Simulation summary

Na2LiIrCl6 (R3), Hg substituting for Na (site 1 of 2), 1 in 8 | mBEEF | net spin moment of the cell: 1 μB | largest spin moment on one atom: 0.387 μB
K2CuP (Cmcm), Ni substituting for Cu, 1 in 8 | DFT (PBEsol) | net spin moment of the cell: 1 μB | largest spin moment on one atom: 0.574 μB
IGZO (#160), Ga-site Na, 1-in-4 replacement | DFT (PBEsol) | net spin moment of the cell: 2 μB | largest spin moment on one atom: 0.251 μB
GaAl₃As₄ (#160), neutral vacancy on the As sublattice (site 6 of 8), supercell of 48 atoms | r2SCAN meta-GGA (remark: doubtful) | net spin moment of the cell: 1 μB | largest spin moment on one atom: 0.125 μB
silicon disulfide (#14), Si-site In, doped with 6.25% indium | r²SCAN+D3(BJ) | net spin moment of the cell: 1 μB | largest spin moment on one atom: 0.173 μB
In₅GaP₄As₂ (#156), neutral interstitial As, supercell of 36 atoms | PBEsol+D3 (remark: doubtful) | net spin moment of the cell: 0.349 μB | largest spin moment on one atom: 0.041 μB
MgH4O2At2 (C2/m), N substituting for O, 1 in 8 | DFT (PBEsol) | net spin moment of the cell: 1 μB | largest spin moment on one atom: 0.482 μB
K₂SrSnCl₆ (#146), K-site Ba (site 2 of 2), 1-in-6 replacement | DFT-LDA | net spin moment of the cell: 1 μB | largest spin moment on one atom: 0.348 μB
Na₂H₄AlO₄Cl (#129), neutral interstitial Cl, supercell of 48 atoms | r2SCAN meta-GGA | net spin moment of the cell: 1 μB | largest spin moment on one atom: 0.359 μB
In2TeSe (Cm), As substituting for Se, 1 in 9 | r²SCAN0 (remark: doubtful) | net spin moment of the cell: 1 μB
CsAuS (Cmcm), P substituting for S, 1 in 8 | r²SCAN+D3(BJ)-ATM | net spin moment of the cell: 1 μB | largest spin moment on one atom: 0.366 μB
Na₂ScCrSe₄ (#10), Se-site As (next to 1 Cr, 3 Na and 2 Sc), 1-in-16 replacement | r2SCAN meta-GGA | net spin moment of the cell: 11 μB | largest spin moment on one atom: 3.081 μB
tetragonal perovskite potassium niobate, Nb-site Ru, 1-in-8 replacement | r2SCAN meta-GGA | net spin moment of the cell: 3 μB
Cd3ZnS2Te2 (Pmm2), neutral Cd vacancy (next to 4 Te), 32-atom cell | DFT (PBEsol) (remark: doubtful) | net spin moment of the cell: 0.221 μB | largest spin moment on one atom: 0.035 μB
Nb2Ir2GaBi (Fdd2), Fe substituting for Ir, 1 in 8 | r²SCAN+rVV10 | net spin moment of the cell: 1 μB | largest spin moment on one atom: 1.573 μB
Cs₂AgNbSe₄ (#70), Nb-site W, 1-in-4 replacement | revM06 | net spin moment of the cell: 1 μB
Li2MgI4 (Cmmm), neutral I vacancy (5-fold site), 42-atom cell | DFT (PBEsol) | net spin moment of the cell: 1 μB | largest spin moment on one atom: 0.199 μB
Na₂LaYSe₄ (#10), neutral vacancy on the Na sublattice (site 2 of 2), supercell of 32 atoms | DFT (PBEsol) (remark: doubtful: the moment doesn't fit the electron count, so bands are partly filled on this k-mesh) | net spin moment of the cell: 0.643 μB | largest spin moment on one atom: 0.062 μB
chalcopyrite AgGaS2 (I-42d), Sc substituting for Ag, 1 in 16 | LC-ωPBE (remark: doubtful: a hybrid seldom loses a moment, so this one has probably kept a false state from its start) | net spin moment of the cell: 0.000 μB | largest spin moment on one atom: 0.741 μB
Ca₂CrTaO₆ (#12), neutral Cr-on-Ca antisite, supercell of 40 atoms | r2SCAN meta-GGA (remark: not the ground state) | net spin moment of the cell: 16 μB | largest spin moment on one atom: 3.289 μB
Mg₅ZnO₆ (#164), Zn-site In, 1-in-4 replacement | HSE06 hybrid DFT (remark: doubtful) | net spin moment of the cell: 0.500 μB | largest spin moment on one atom: 0.155 μB
wolframite-type gallium tantalate, Ga-site Pt, doped with 12.5% platinum | optB88-vdW | net spin moment of the cell: 1 μB | largest spin moment on one atom: 0.519 μB
CdZnSnSe₄ (#82), Sn-site Nb, 1-in-5 replacement | PBEsol+SOC (remark: doubtful: the moment doesn't fit the electron count, so bands are partly filled on this k-mesh) | net spin moment of the cell: 0.745 μB | largest spin moment on one atom: 0.471 μB | largest orbital moment on one atom, in size: 0.004 μB
Ag₂CdGeS₄ (#31), S-site As (site 2 of 3), 1-in-16 replacement | r2SCAN meta-GGA | net spin moment of the cell: 1 μB | largest spin moment on one atom: 0.293 μB
Ca₃BSbO₃ (#194), B-site Ge, 1-in-6 replacement | r²SCAN+D3(BJ)-ATM | net spin moment of the cell: 1 μB | largest spin moment on one atom: 0.103 μB
SnGe₅ (#186), neutral vacancy on the Ge sublattice (site 4 of 5), supercell of 48 atoms | HSE06 hybrid DFT (remark: doubtful) | net spin moment of the cell: 0.500 μB | largest spin moment on one atom: 0.227 μB
CoNiCuSi (#216), Co-site Au, 1-in-8 replacement | r2SCAN meta-GGA (remark: doubtful) | net spin moment of the cell: 9.422 μB
RaPdO₂ (#63), neutral vacancy on the Pd sublattice, supercell of 32 atoms | DFT (PBEsol) (remark: doubtful: the moment doesn't fit the electron count, so bands are partly filled on this k-mesh) | net spin moment of the cell: 1.258 μB | largest spin moment on one atom: 0.233 μB
Al₂TeSe (#156), Al-site Ge (site 2 of 4), 1-in-16 replacement | DD-PBE0 (remark: doubtful) | net spin moment of the cell: 0.500 μB | largest spin moment on one atom: 0.103 μB
tetragonal LaVO4 (I41/amd), Ce substituting for V, 1 in 6 | HSE06 hybrid DFT (remark: doubtful) | net spin moment of the cell: 0.500 μB | largest spin moment on one atom: 0.099 μB
wurtzite magnesium selenide, Mg-site Pt, 1-in-24 replacement | SCAN | net spin moment of the cell: 2 μB | largest spin moment on one atom: 0.969 μB
wolframite-type ScNbO4 (P2/c), Te substituting for Nb, 1 in 4 | r2SCAN meta-GGA | net spin moment of the cell: 1 μB | largest spin moment on one atom: 0.157 μB